formula	space group	system	method	mean NN distance [Å]	extent of the slab's atomic coordinates along the surface normal [Å]	minimum nearest-neighbour distance [Å]
tetragonal Y4SiSe3 (100)	I4/mmm	thickness t = 11.4 Å	DFT-r2SCAN	2.809	8.977	2.711